DD-r²SCANH run on Ge13Si (R3), Sn substituting for Ge (site 5 of 5), 1 in 52 finished: theoretical maximum bandgap in the neighbourhood of the Fermi energy = 0.720 eV, theoretical highest occupied to lowest unoccupied eigenvalue gap = 0.720 eV
DFT (PBEsol) run on EuH2 (Pnma), (010) surface, 5.4 Å film finished: extent of the slab's atomic coordinates along the surface normal = 4.114 Å, smallest interatomic separation = 2.168 Å
DFT (PBEsol) run on rhombohedral Sn₂CuSeS₃ (R3̄m), neutral Cu-site vacancy (VCu), periodic cell with 28 atoms finished: average outward movement of the atoms coordinating the defect site = 0.030 Å, displacement d_max of the most displaced host atom = 0.095 Å
DFT (PBEsol) run on trigonal Ta₂TiC₃ (tantalum titanium carbide) (P3̄m1), Cl-on-C substitution (ClC) (site 4 of 4), on 1 of 24 sublattice sites finished: substitutional energy = 3.1 eV
DFT (PBEsol) run on rhombohedral AuCoS₂ (gold cobalt sulfide) (R3̄m), (101̄0) surface, t_film = 5.7 Å finished: specific surface energy = 1.1 J/m2
PET-OMat-S (machine-learned potential) run on rhombohedral Mg₄ZnSe₅ (magnesium zinc selenide) (R3m), (112̄0) surface, t_film = 6.2 Å finished: specific surface energy = 0.4 J/m2
DFT (PBEsol) run on BaCa3Se4 (P4/mmm) finished: Debye characteristic temperature from elastic data = 285.1 K
mBEEF run on Hf3S5Te (P31m), sheet, 2 layers (remark: doubtful) finished: ionisation energy = 6.3 eV